Computed values

Crystal, Space group, Case, Functional, Remark, Result
trigonal GePb₄Sn, P3m1, -, PET-OMAD-S (machine-learned potential), -, G_VRH 10.12 GPa; VRH Young's modulus 27.51 GPa; c11 46.14 GPa; c12 26.67 GPa; c13 23.29 GPa; c33 52.99 GPa
monoclinic LaNbO₆Pb₂, C2/m, -, DFT-HSE06, -, calculated E_g (direct) 3.188 eV
orthorhombic Ni₄Si₃Ti, Cmm2, -, DFT-PBEsol, -, θ_D^el 441.6 K
MgNi2Ga, Pm-3m, -, DFT (LDA), doubtful: it includes the strain energy of another functional's geometry, heat of formation -0.28 eV per atom
trigonal F₆NiScTl, P312, -, TPSS, -, max. atomic spin moment m_s 1.704 μ_B
orthorhombic AlCoRuTa, Pmmm, -, DFT-r2SCAN, -, heat of formation -0.51 eV per atom
triclinic Cd₂PbSe₄Zn, P1, -, DFT-r2SCAN, -, hole effective mass (harmonic mean over directions) 0.726 mₑ
orthorhombic Cu₂GeS₂Te, Imm2, -, WC, -, G_VRH 29.80 GPa; VRH Young's modulus 78.65 GPa; ν (Hill average) 0.320; polycrystalline P-wave velocity 4.654 km/s; transverse acoustic velocity v_T in polycrystalline form 2.397 km/s; θ_D^el 290.2 K
Ti2AlC MAX phase, P63/mmc, -3% uniaxial strain along [1-100], DFT (LDA), -, cell volume per atom 13.0 Å3/atom
Ge2Te3, P1, on the lattice of Sn2Te3, DFT-HSE06, -, calculated energy gap 0.79 eV
C4H20B4Cl2N2O6, P-1, +0.8% uniaxial strain along [010], r2SCAN+D3(BJ), -, calculated energy gap 4.33 eV
orthorhombic Ga₂Na₂SeTe₃, Fmm2, -1.2% biaxial strain in the (010) plane, SevenNet-l3i5 (machine-learned potential), -, cell volume per atom 27.8 Å3/atom
Ti3Ru3C4, P3m1, -, DFT-r2SCAN, -, density 6.660 g/cm^3; mean nearest-neighbour distance 2.041 angstrom; cell parameter a 3.210 angstrom; unit-cell parameter c 13.83 angstrom; mean radius of the first coordination shell around the ruthenium site 2.179 angstrom
monoclinic PtSi₃Zr, P2/m, -, r2SCAN+rVV10, doubtful: it includes the strain energy of another functional's geometry, heat of formation -0.67 eV per atom
orthorhombic SSeSi, Pmm2, -, HSE06+D3(BJ), -, calculated E_g (direct) 1.717 eV
orthorhombic AlCu₃Ti₂, Cmmm, -, PBEsol+SOC, -, total magnetic moment per atom 0.21 Bohr magnetons per atom